{"compound": "AsCdCs2H", "space_group": "P21/m", "method": "DFT-PBEsol", "frequency of the lowest Γ-point optical mode (negative values denote imaginary frequencies) [1/cm]": 30.33}
{"compound": "AgSnZnZr", "space_group": "Pmmm", "system": "Zr-site Hf (Hf_Zr), 1 out of 8", "method": "DFT-r2SCAN", "lattice parameter a [Å]": 4.112, "cell length b [Å]": 4.222, "lattice parameter c [Å]": 4.386, "average bond length at the dopant site (12 nearest neighbors) [Å]": 2.987, "relative variation of the volume per atom [%]": -0.223}
{"compound": "Hf4ZrCo5", "space_group": "P4/mmm", "system": "(110) surface, 4.4 Å film", "method": "DFT-HSE06", "remark": "doubtful: it includes the strain energy of another functional's geometry", "γ_surf [J/m²]": 2.3}
{"compound": "CrRu3", "space_group": "P63/mmc", "system": "(0001) surface, 6.3 Å film", "method": "WC", "net spin moment [Bohr magnetons per atom]": 0.2}
{"compound": "InNi4Zr", "space_group": "F-43m", "method": "DFT-PBEsol", "DOS near E_F (about ±0.4 eV) [states/eV per atom]": 0.833}
{"compound": "Ga2SeTe4", "space_group": "C2/m", "method": "PET-OMAD-S+D3(BJ) (machine-learned potential)", "bulk modulus K [GPa]": 34}
{"compound": "CoIr2Ru3 (10-10)", "space_group": "P-3m1", "system": "4.6 Å thick film", "method": "DFT-r2SCAN", "net spin moment [Bohr magnetons per atom]": 0.6}
{"compound": "Bi2La3Te", "space_group": "P-3m1", "method": "DFT-r2SCAN", "formation enthalpy [eV atom⁻¹]": -1.5}
{"compound": "CuPtZr4 (110)", "space_group": "P4/mmm", "system": "9.3 Å thick film", "method": "EAM (force field)", "γ_surf [J/m²]": 1.6}
{"compound": "CaIn6Pd6", "space_group": "C2/m", "system": "neutral In on the Pd site (In_Pd) (site 1 of 2), 26-atom cell, μ_i = μ_i(pure element)", "method": "BEEF-vdW", "remark": "doubtful: it includes the strain energy of another functional's geometry", "defect formation enthalpy ΔH_f [eV]": 1.2}
{"compound": "InScYZn", "space_group": "F-43m", "system": "neutral In vacancy (V_In), 32-atom simulation cell", "method": "DFT-PBEsol", "DOS near E_F (about ±0.4 eV) [states/eV per atom]": 0.844}
{"compound": "As2BaCuMg (100)", "space_group": "I-4m2", "system": "8.4 Å thick film", "method": "DFT-r2SCAN", "work function Φ [eV]": 3.3}
{"compound": "Mo3S6Se2Sn", "space_group": "P3m1", "system": "S-site P (P_S) (site 2 of 6), 1 out of 18", "method": "DFT-r2SCAN", "DOS near E_F (about ±0.4 eV) [states/eV per atom]": 0.113}
{"compound": "MgY2HfO6", "space_group": "P21/c", "system": "N substituting for O (site 3 of 3), 1 in 24", "method": "DFT-HSE06", "lattice parameter a [Å]": 5.390, "cell length b [Å]": 5.644, "lattice parameter c [Å]": 9.564, "average bond length at the dopant site (4 nearest neighbors) [Å]": 2.259, "relative variation of the volume per atom [%]": 0.816}
{"compound": "Ta4CoAl", "space_group": "P4/mcc", "system": "neutral O interstitial, 24-atom cell, from the pure elements", "method": "DFT-PBEsol", "defect formation enthalpy ΔH_f [eV]": -2.6}
{"compound": "Co2NiPd2", "space_group": "I4mm", "method": "MACE-MPA-0 (machine-learned potential)", "frequency of the lowest Γ-point optical mode (negative values denote imaginary frequencies) [1/cm]": 95.23}